DFT results

Compound & Symmetry & Case & Theory & Remark & Result \\
\hline
beta-Ga2O3 & C2/m & N on O's site next to a vacancy of Ga, on the Ga site with 4 O neighbours at a mean 1.84 Å and the O site with 3 Ga neighbours at a mean 1.87 Å, net spin 0 μB at charge +2 and 1 μB at charge +1 & DD-r2SCAN & one charge is never the lowest (negative U); the same atoms are lower as another defect; it has rearranged away from the named sites; the host also self-traps holes; such values missed their lab check & Eem for hole capture at q = +1 (vertical, if radiative) 1.44 eV; vertical optical ionization energy, hole to the valence band, initial charge state +2 4.92 eV \\
GaSb & - & vacant Ga lattice site, charge -3, defect conc. 1E20 cm-3, w/o free-carrier scattering & r2SCAN + T-matrix and Boltzmann transport & this method missed its lab check on dopants that give free carriers; the defect's scattering is probably a little low; a lower structure may have been missed; this charge state may not be the stable one & mean defect scattering rate of 0.5 THz phonons 0.41 ns⁻¹; mean defect scattering rate of 1 THz phonons 10 ns⁻¹; mean defect scattering rate of 1.5 THz phonons 60 ns⁻¹; mean defect scattering rate of 2 THz phonons 71 ns⁻¹; mean defect scattering rate of 3 THz phonons 160 ns⁻¹ \\
Hf₀.₂₅Zr₀.₇₅O₂ + 12.5 at.% La (cation basis), orthorhombic Pbca, antipolar, with 3.12% of O sites empty to balance the dopant charge & - & unstressed, disorder represented by a single Zr₂₁Hf₇La₄O₆₂ quasirandom cell & DFT-PBEsol & not checked against measurements; the polar phase is strongly distorted & energy relative to the polar orthorhombic Pca2_1 phase 4.7 meV per formula unit \\
P at the coincidence-site interface formed by Cu(111) and 3C-SiC(-1-1-1) with C termination & - & 1 solute per 0.72 nm², 13:9 surface unit cell match, twist angle 13.9°, SiC strain -1.4% and -1.4% & DFT-r2SCAN & not checked against measurements; an idealized interface, with no sites tried inside the SiC; includes a transfer of charge that parted faces wouldn't have & free-surface segregation energy, solute on the SiC fracture surface, referenced to a substitutional site in bulk copper (negative if bound) -1.73 eV \\
AlN & - & Mg_Al-Ti_Al pair, defect charge of 0 & DFT-r2SCAN & such values missed their lab check & initial-state N 1s core-level shift ΔEB with respect to the perfect crystal for the atom at 1.2 Å from the defect centre 0.24 eV; initial-state N 1s core-level shift ΔEB with respect to the perfect crystal for the atom at 2.0 Å from the defect centre 0.52 eV; initial-state N 1s core-level shift (CLS) in binding energy vs. pristine bulk, mean over 2 atoms 2.6 Å from the defect centre -0.73 eV; initial-state N 1s core-level shift (CLS) in binding energy vs. pristine bulk, mean over 2 atoms 3.0 Å from the defect centre 0.57 eV; initial-state N 1s core-level shift ΔEB with respect to the perfect crystal for the atom at 3.4 Å from the defect centre -0.66 eV; initial-state N 1s core-level shift ΔEB with respect to the perfect crystal for the atom at 4.4 Å from the defect centre 0.31 eV \\
monoclinic ZrO₂ & #14 & Cl_O-Sc_Zr pair, charge -1, spin 1/2, on the O site with 3 Zr at a mean 2.09 Å, about C1 symmetry, nucleus: Sc with 6 O at 2.03 to 2.61 Å and 1 Cl at 2.40 Å, part of the defect, 4.63 Å from the atom with the most spin & PBEsol on HSE06 geometries & not checked against measurements & CQ(⁴⁵Sc) -16.3 MHz \\
zinc-blende GaAs & F-43m & Au on Ga's site, charge +1, spin 3/2, about C3v symmetry, nucleus: Ga with 4 As at 2.45 to 2.46 Å, 4.03 Å from the atom with the most spin, mean of 6 alike & DD-PBE0 on HSE06 geometries & the ground state is unsure; the isotropic part lacks core polarization & Fermi contact term for ⁶⁹Ga -7.75 MHz; Ga-69 dipolar hyperfine constant A_dip (A∥ = A_iso + 2A_dip) 1.77 MHz \\
amorphous ZnSnO3 & - & reaction Zn-O + HCl → Zn-Cl + H-O of one molecule with one Zn-O bond, at one 2 Å bond picked for a low transition state and for a low product, with the attacked Zn bonded to 4 O, and the leaving O to 1 Zn and 2 Sn at angles of 102° and 117° to the bond & PBE0-D3(BJ) on r2SCAN+rVV10 geometries & a learned potential made the glass & theoretical band gap Eg at Γ of the pristine host (no molecule present) 3.13 eV \\
Ni_Al substitutional defect at the coincidence interface between RuAl(110) and O-terminated SiO₂(0001) (α-quartz) & - & 1 solute per 1.26 nm², 10:6 surface unit cell match, twist angle 0°, SiO₂ strain 1.1% and -1% & DFT-r2SCAN & not checked against measurements; an idealized interface, with no sites tried inside the SiO2; the partner has distorted; the host has moments that may be an artifact; the interface was relaxed in a higher electronic state & solute binding energy at the most stable site relative to a substitutional site in bulk RuAl, negative if bound -0.37 eV \\
amorphous In2O3 & - & O atom (bonded to 4 In at 2.12 to 2.45 Å), defect-free, quenched sample 5 & HSE06 on r2SCAN geometries & such values missed their lab check; a learned potential made the glass & electric quadrupole coupling constant C_Q of the O-17 nucleus -3.23 MHz \\
Si vacancy on the Si-terminated C40-NbSi₂(10-11) surface & - & topmost atoms moved to the most favorable positions found, as-cut periodicity retained & RPBE & the same calculation in r2SCAN missed its lab check on pure metals' adatoms; its lowest form is 2 × Si vacancy plus Si adatom; a lower path may exist; this form of the face wouldn't be stable in equilibrium & migration barrier along [010] 1.05 eV; activation energy for diffusion along [010] (formation + migration), stoichiometric crystal at 300 °C 1.36 eV; saddle-point energy for migration along [010] relative to the path's lowest metastable state 0.98 eV; transition-state energy relative to the unreconstructed defect for migration along [010] 0.99 eV; hopping barrier across [010] 1.07 eV; total activation energy of diffusion (E_form + E_mig), direction perpendicular to [010], stoichiometric crystal at 300 °C 1.38 eV \\
Cd–Te bond oxidation in Cd(OH)(H₂O)₂-TeH (CdTe cluster model) by aqueous Br₂ & - & explicit solvation by 3 extra waters, 1 molar etchant, oxidation in more than one elementary step & PBE0-D3(BJ)/SMD//B3LYP-D4 & this method missed its lab check; in ωB97M-V/SMD it lies below a neighboring minimum, so is no barrier from that side; the vibrations don't confirm a saddle; a structure keeps a stray imaginary mode; includes the metal's uptake of water; the metal may hold too few waters & Gibbs energy of the fourth transition state relative to the separated reactants (Cd-Br forms and Cd-Te breaks, 25 °C) -160.1 kJ/mol \\
reaction Cu(hfac)(vtms)* → Cu(hfac)* + vtms* on Al-terminated θ-CuAl2(001) precovered with 13.7 H per nm² & - & 1.83 nm² cell, hfac: hexafluoroacetylacetonate, vtms: vinyltrimethylsilane, SiC5H12 & harmonic transition-state theory on RPBE//rev-vdW-DF2 & the barrier may be far too high, as the path may not begin at the reactant's lowest pose; the saddle has no imaginary mode on a rigid slab; the surface itself rearranges; the layer rearranges into a higher form than its reference, and a lower one may exist; may include a further rebuilding of the surface; may be too fast, as any rise to the separated fragments isn't counted; further bonds break past the saddle & log10 γ (reaction probability per gas-phase collision with the surface, no blocking by the layer, 300 °C) -23.3 \\
bare Re(0001) & - & ordered monolayer of the thiol C6H6S (R-SH → RS* + ½ H2, R = phenyl), 5.08 molecules per nm², 2 per cell & rev-vdW-DF2 & this kind of calculation missed its lab check; such tilts were far too large & avg. tail tilt vs. surface normal 2.5 deg \\
the gas-phase abstraction Al(C2H5)3 + O → Al(CH3CH)(C2H5)2 + OH & - & - & transition-state theory with Eckart tunneling on ωB97M-V//ωB97X-D3(BJ) & in ωB97M-V at 300 °C it's limited by collisions, so only an upper bound; overstated, as the saddle lies below the reactants; the pair may be trapped as a complex & log10 rate constant (cm3 molecule-1 s-1, 100 °C, high-P limit) -9.2; log10 rate constant (cm3 molecule-1 s-1, 200 °C, high-P limit) -9.2; log10 rate constant (cm3 molecule-1 s-1, 300 °C, high-P limit) -9.1; log10 rate constant (cm3 molecule-1 s-1, 400 °C, high-P limit) -9.1 \\
the reaction CH3Br* → CH3* + Br* on Mo/Si-terminated tetragonal MoSi2(110) & - & - & r2SCAN+rVV10//rev-vdW-DF2 & not checked against measurements & reaction energy with each species adsorbed separately -1.19 eV \\